Simulation summary

DFT (r2SCAN) predicts that the (101) surface of Zr2TiO6 (P42/mnm) (8.5 Å film) has an electron affinity of 3.91 eV. DFT (r2SCAN) gives a (11-20) film of LiCrSe2 (about 7 Å thick ({110} on the underlying cubic axes), with Cu for the outermost Li) an electron affinity of 4.97 eV. DFT (PBEsol) predicts that the (111) surface of Rb₂ReI₆ (Fm3̄m) (d_slab = 6.5 Å) (remark: not the ground state) has an electron affinity of 4.52 eV. DFT (r2SCAN) predicts that the (100) surface of TlCu3Se2 (C2/m) (13.8 Å film) has an electron affinity of 3.69 eV. rVV10 gives a sheet of PbBi2Po4 (R-3m) (1 layer) an electron affinity of 4.61 eV. TM predicts that the (112̄0) surface of YTlSSe (P6₃mc) (d_slab = 4.0 Å) has an electron affinity of 2.81 eV. r2SCAN+D3(BJ)-ATM predicts that the (001) surface of Mg₄VO₅ (I4/m) (d_slab = 4.2 Å) (remark: not the ground state) has an electron affinity of 1.63 eV. DFT (r2SCAN) predicts that the (100) surface of ordered Ga₀.₅Al₀.₅N (Pca2₁) (d_slab = 5.4 Å) has an electron affinity of 3.21 eV. hybrid DFT (HSE06) gives the (001) surface of TiMnO₄ (P2/c) (d_slab = 9.7 Å) (remark: not the ground state) an electron affinity of 5.58 eV. rev-vdW-DF2 gives the (010) surface of disodium peroxide (Immm) (d_slab = 12.1 Å) an electron affinity of 2.72 eV. DFT (r2SCAN) predicts that the (010) surface of NaBi₂NbO₆ (P2₁/c) (d_slab = 12.1 Å) has an electron affinity of 2.94 eV. hybrid DFT (HSE06) gives the (010) surface of SrInClBr2 (P21/m) (11.8 Å film) an electron affinity of 2.01 eV. DFT (PBEsol) gives the (110) surface of Sr₂OsH₆ (Fm3̄m) (d_slab = 8.0 Å) an electron affinity of 2.17 eV. DFT (r2SCAN) predicts that the (100) surface of ordered CdSe₀.₅Te₀.₅ (Pmn2₁) (d_slab = 8.9 Å) has an electron affinity of 3.97 eV. HSE12s gives the (100) surface of ordered Mg₀.₂Cd₀.₄Hg₀.₄Te (Imm2) (d_slab = 9.2 Å) an electron affinity of 3.86 eV. hybrid DFT (HSE06) gives the (010) surface of ZrTiGe2O8 (Cmm2) (9.8 Å film) an electron affinity of 5.17 eV. vdW-DF2 predicts that a slab cut parallel to the (112̄0) plane of KCuCl₂ (around 10 Å in thickness, indices relative to the ordered structure's axes, outermost K exchanged for Na) has an electron affinity of 3.18 eV. hybrid DFT (HSE06) gives the (100) surface of FrGaP (Immm) (7.7 Å film) an electron affinity of 2.22 eV. DFT (LDA) predicts that an ultrathin sheet of BiNO₄ (Aem2) (2-layer-thick film) has an electron affinity of 5.74 eV. DFT (r2SCAN) predicts that the (010) surface of lithium azide (LiN₃) (d_slab = 11.5 Å) has an electron affinity of 1.83 eV. N12 gives the (010) surface of BaCuBiSe₃ (P2₁/m) (d_slab = 10.4 Å) an electron affinity of 2.98 eV. r2SCAN+rVV10 gives a sheet of rhombohedral CrCl3 (R-3) (2 layers) an electron affinity of 4.94 eV. hybrid DFT (HSE06) predicts that the (100) surface of Pb₃Sn₂SeTe₄ (I4/mmm) (d_slab = 8.9 Å) has an electron affinity of 3.80 eV. HISS gives the (100) surface of silver antimony disulfide (Pnma) (d_slab = 9.3 Å) an electron affinity of 4.54 eV.